Simulation summary

crystal	case	method	remark	²⁵Mg Fermi contact term a_iso [MHz]	anisotropic ²⁵Mg hyperfine coupling constant b (A∥ = a + 2b) [MHz]
rock-salt magnesium oxide	vacancy–H defect pair (V_Mg–Hᵢ), charge +1, spin 1, about Cs symmetry, nucleus: Mg with 6 O at 2.00 to 2.23 Å, 4.81 Å from the atom with the most spin	r²SCAN on HSE06 geometries	HSE06, which gave the structure, may spread the hole too far; the isotropic part lacks core polarization	2.06	-0.27